Computed values

Calculations on alpha-PbO2-type SnO2 in Pbcn with r²SCAN yield a net moment of 0.00 μB per atom.
Calculations on rhombohedral LaMgAg₂ in R3̄m, No. 166 with r²SCAN yield a net moment of 0.00 μB per atom.
With r²SCAN, we obtain for tetragonal EuRh₂Cd₂ in I4/mmm, No. 139 a net moment of 1.33 μB per atom.
Calculations on hexagonal LaNi₄Cu in P6̄m2, No. 187 with r²SCAN yield a net moment of 0.17 μB per atom.
Calculations on triclinic Ba₂YF₇ in P1̄, No. 2 with r²SCAN yield a net moment of 0.00 μB per atom.
With r²SCAN, we obtain for cubic Mn₂NbAl in Fm3̄m, No. 225 a net moment of 1.30 μB per atom.
With r2SCAN+U, we obtain for monoclinic Cr₂NCl₃ in P2₁/m, No. 11 a net moment of 0.00 μB per atom.
With r²SCAN, we obtain for monoclinic B₂SeS₂ in P2₁/m, No. 11 a net moment of 0.00 μB per atom.
Calculations on orthorhombic Sc₂S₃ in Pbcn, No. 60 with r2SCAN+rVV10 yield a net moment of 0.00 μB per atom.
Calculations on rhombohedral Ba₂BiI in R3̄m, No. 166 with r2SCAN+rVV10 yield a net moment of 0.00 μB per atom.
Calculations on tetragonal RhIrPt in P4mm, No. 99 with r²SCAN yield a net moment of 0.00 μB per atom.
Calculations on trigonal SrCaCu₄S₄ in P3̄m1, No. 164 with r2SCAN+rVV10 yield a net moment of 0.00 μB per atom.